DD-PBE0 on HSE06 geometries gives Al on Ga's site next to interstitial N in wurtzite GaN in P63mc (charge +1, spin 1, about Cs symmetry, nucleus: Ga with 4 N at 1.90 to 1.96 Å, 1.96 Å from the atom with the most spin, mean of 2 alike) (remark: the isotropic part lacks core polarization) an isotropic ⁶⁹Ga hyperfine coupling a of 42.0 MHz and an axial ⁶⁹Ga hyperfine coupling b (A∥ = a + 2b) of 11.2 MHz.
vdW-DF2 gives Mo(CO)₆ on TiN(111) with the next N layer replaced by a full layer of O (coverage 1.08 per nm², intact) (remark: not checked against measurements; an idealized termination) an adsorption energy (negative if bound) of -0.42 eV.
HSE06+rVV10 on r2SCAN+rVV10 geometries gives one Zr atom on free-standing monolayer 1T-SnS2 with one S vacancy in the upper face (remark: not checked against measurements; may not be converged; the highest hop lies on one face, not in the crossing; a lower state that displaces an atom of the sheet isn't counted) a barrier to pass through the sheet from its deepest site of 3.12 eV.
RPBE predicts that O at the Σ3 (110) twist grain boundary in bcc Mo (one solute atom per 0.84 nm²) (remark: only its sign in r2SCAN was checked against measurements) has a Rice-Wang change in the work of separation per solute atom (negative if embrittling) (solute at its most stable site on either fracture surface) of -2.76 eV.
r2SCAN-D4//ωB97X-D3(BJ) gives gaseous Si(CF3)Cl2 (name: dichloro(trifluoromethyl)silicon) (remark: this method's mean absolute error is over its lab check's limit) an adiabatic electron affinity of 2.81 eV.
RPBE predicts that C at the Rh(111)/bcc Ta(110) coincidence interface (one solute atom per 0.75 nm², matched at 6:5 surface cells, rotated by 19.5°, Ta strained by -0.4% and -2.4%) (remark: the same calculation in r2SCAN missed its lab check; an idealized interface, with no sites tried inside the Ta; the conductor would break within itself first) has a Rice-Wang change in the work of separation per solute atom (negative if embrittling) (solute on the Ta fracture surface) of -1.10 eV.
harmonic transition-state theory on r2SCAN+rVV10//rev-vdW-DF2 predicts that the reaction AlH2(N(CH3)2)* → AlH2* + N(CH3)2* on Al-terminated γ-TiAl(110) (remark: the same calculation in rev-vdW-DF2 missed its lab check on barriers; the slab's lower magnetic state isn't used) has a log10 of the forward rate constant in s⁻¹ (200 °C) of 3.7, a log10 of the forward rate constant in s⁻¹ (300 °C) of 5.4, a log10 of the forward rate constant in s⁻¹ (400 °C) of 6.6, a log10 of the backward rate constant in s⁻¹ (300 °C, per site at unit coverages) of 8.3 and a log10 of the reaction probability per collision from the gas (300 °C) of 0.0.
B2GP-PLYP-D3(BJ)//ωB97X-D3(BJ) gives the gas-phase dissociative electron attachment e⁻ + SiMe2F(NHSiMe3) → SiMeF(NHSiMe3)⁻ + CH3 (remark: not checked against measurements) a thermochemical threshold energy at 0 K of 2.73 eV.
r2SCAN predicts that the twin boundary on (314̄3) in WC-type TaN (remark: not checked against measurements; a lower structure may exist) has a work of separation of 3.42 J/m².
scalar-relativistic r2SCAN predicts that an isolated pair of neutral P and Pb atoms (lowest electronic state found, relative to the separate atoms) (remark: not checked against measurements) has an interaction energy (0.3 Å apart) of 7294.8 eV, an interaction energy (0.35 Å apart) of 4932.2 eV, an interaction energy (0.4 Å apart) of 3444.1 eV, an interaction energy (0.45 Å apart) of 2457.6 eV, an interaction energy (0.5 Å apart) of 1793.1 eV and an interaction energy (0.6 Å apart) of 1018.8 eV.
ωB97M-V//ωB97X-D3(BJ) gives the gas-phase dissociative electron attachment e⁻ + MoO2Cl(NEt2) → MoO2(NEt2) + Cl⁻ (remark: not checked against measurements) a thermochemical threshold energy at 0 K of 0.68 eV.
RPBE//r2SCAN+rVV10 predicts that the reaction Zr* + F* + HCl(g) → ZrCl* + HF(g) at a top Zr atom (originally bonded to already come out onto the surface, 6.4 Å from its site, and has 6 F) on fluorinated m-ZrO₂(1̄11), F areal density 18.0 × 10¹⁴ cm⁻² (in a rebuilt form of the surface, 1.33 nm² cell) (remark: not checked against measurements; the surface has many rebuilt forms, and lower ones may exist; the surface is metastable, as it has a lower form) has a reaction energy of the ligand's uptake of 0.33 eV.